Computed values

Q: What does PBEsol on HSE06 geometries give for a C substitutional adjacent to a Zn substitutional in Si (silicon) (charge -1, spin 1/2, about Cs symmetry, nucleus: Si with 3 Si at 2.34 to 2.36 Å and 1 Zn at 2.42 Å, 3.78 Å from the atom with the most spin) (remark: rough, as it's sensitive to the k-mesh; the isotropic part lacks core polarization)?
A: The isotropic ²⁹Si hyperfine coupling a is 6.35 MHz and the axial ²⁹Si hyperfine coupling b (A∥ = a + 2b) is -1.14 MHz.